Q: What does PBEsol on HSE06 geometries give for an N vacancy (charge +1; 1.6 Å into the amorphous Si4O5N2 from the interface; nearest its centre are Si at 1.5 Å, Si at 1.6 Å and N at 2.5 Å) in a stack of Si$_{4}$O$_{5}$N$_{2}$ layer on the (001) surface of silicon (remark: atoms' shifts narrowly missed their lab check; one small model of the interface)?
A: The initial-state N 1s binding-energy shift caused by the defect (one atom 2.9 Å from the defect's centre) is 0.26 eV, the initial-state Si 2p binding-energy shift caused by the defect (one atom 3.0 Å from the defect's centre, the lower in value of 2 sorts there) is 0.32 eV, the initial-state Si 2p binding-energy shift caused by the defect (one atom 3.0 Å from the defect's centre, the higher in value of 2 sorts there) is 1.19 eV, the initial-state N 1s binding-energy shift caused by the defect (one atom 3.0 Å from the defect's centre) is 0.27 eV, the initial-state Si 2p binding-energy shift caused by the defect (one atom 3.1 Å from the defect's centre, the lower in value of 2 sorts there) is 0.36 eV and the initial-state Si 2p binding-energy shift caused by the defect (one atom 3.1 Å from the defect's centre, the higher in value of 2 sorts there) is 0.46 eV.